First-principles data

formula & space group & functional & remark & magnetic moment [μB/atom] \\
\hline
hexagonal barium gallium nitride (Ba3GaN3) & P6_3/m & r2SCAN+rVV10 & - & 0.0 \\
cubic Ta-W compound TaW3 & Fm-3m & r2SCAN+rVV10 & - & 0.0 \\
PtCu6 & R-3 & r2SCAN & - & 0.0 \\
SrMg14FeSi8O32 & P-1 & r2SCAN+U & the magnetic order is undecided & 0.1 \\
MgGeO3 & R3c & r2SCAN & - & 0.0 \\
hexagonal Y-Pt compound Y7Pt3 & P6_3mc & r2SCAN & - & 0.2 \\
orthorhombic Ti-V-Mn compound Ti3V2Mn3 & Immm & r2SCAN & - & 0.0 \\
K2Zn3Te4 & Ibam & r2SCAN+rVV10 & - & 0.0 \\
Hg7Cd8TcTe8S8 & P1 & r2SCAN+rVV10 & - & 0.0 \\
triclinic vanadium carbide (V5C2) & P-1 & r2SCAN & - & 0.0 \\
cubic scandium thallium oxide (Sc3TlO) & Pm-3m & r2SCAN+rVV10 & - & 0.0 \\
Hf3IrCu2 & P-3m1 & r2SCAN & - & 0.0 \\